{"compound": "K2Ce2VS6", "space_group": "C2/m", "method": "r²SCAN+rVV10", "effective density of valence states at 300 K [per cm³]": 1.4e+21, "distance to the next valence band of its spin [eV]": 0.00, "distance to the valence top of the other spin [eV]": 1.23}
{"compound": "Fe3Al2Ge3", "space_group": "P-1", "method": "r2SCAN", "formation energy [eV per atom]": -0.04}
{"compound": "C32H24N2O2", "space_group": "P-1", "method": "HSE06", "calculated band gap [eV]": 3.21}
{"compound": "Sc3Ir", "space_group": "Immm", "method": "r2SCAN", "resistivity times mean free path along worst axis [×10⁻¹⁶ Ω m²]": 15.7}
{"compound": "RuP3O9", "space_group": "P21/c", "method": "r²SCAN shifted to the HSE06 gap", "calculated onset above band gap [eV]": 0.11, "onset of direct absorption at 10 per μm [eV]": 4.76, "direct absorption at 589 nm [per μm]": 0.00, "efficiency of an ideal solar cell 0.5 μm thick by direct absorption [%]": 6.4}
{"compound": "MgCoPd6", "space_group": "P4/mmm", "method": "r2SCAN", "field gradient Vzz (Mg) [×10²¹ V/m²]": 0.14, "field gradient's asymmetry (Mg)": 0.00, "quadrupole coupling size (Mg) [MHz]": 0.662, "highest NQR line (Mg) [MHz]": 0.199, "field gradient Vzz (Co) [×10²¹ V/m²]": -2.74, "field gradient's asymmetry (Co)": 0.00}
{"compound": "SmPtSn", "space_group": "P-62m", "method": "r2SCAN", "electrons per atom (filled shells, Sn 5p)": 2.8, "band centre from the Fermi level (filled shells, Sn 5p) [eV]": -3.20}
{"compound": "Pt2GaBi", "space_group": "P21/m", "method": "r2SCAN", "absorption of a small sphere in water (400 to 700 nm) [μm²/μm³]": 16, "absorption of a small sphere in water (700 to 1350 nm) [μm²/μm³]": 3.9}